Calculated properties

compound, symmetry, method, remark, ΔHf [eV atom⁻¹]
PdFeCu3Ni2, P1, MACE-MPA-0 (machine-learned potential), -, 0.01
TiV3S8, Immm, MS-PBEl, doubtful: it includes the strain energy of another functional's geometry, -0.75
GaAl2B2P5, Imm2, LAK, doubtful: it includes the strain energy of another functional's geometry, -0.42
LaZn3Al, I4mm, DFT (PBEsol), -, -0.37